Calculated properties

Within Boltzmann equation in the hybrid HSE06, ilmenite-type potassium metaantimonate (temperature: 300) is found to have an average κ_L at 300 K (HSE06, BTE) of 6.44 W/(m·K), a smallest principal value of the HSE06 BTE lattice thermal conductivity tensor at 300 K of 2.38 W/(m·K), a ratio of maximum to minimum directional lattice thermal conductivity at 300 K from the Boltzmann transport equation with HSE06 of 3.56, a mean relative phonon linewidth at 300 K (BTE, HSE06) of 1.68 % and a coherence (tunnelling) conductivity normalised to total κ_L at 300 K (HSE06 + BTE) of 3.14 %.
a (01-15)-oriented AgTe4 surface [No. 166] was studied in r²SCAN+rVV10, where its surface formation energy equals 0.40 J m⁻².
Within r²SCAN, the (001) facet of copper tantalum telluride (Cu3TaTe4) [No. 111] is found to have a surface formation energy of 0.05 J m⁻².
Within strained cells' levels (r²SCAN, without spin-orbit coupling), CuPt-ordered In0.5Ga0.5P [No. 160] is found to have an electron deformation potential of 5.9 eV.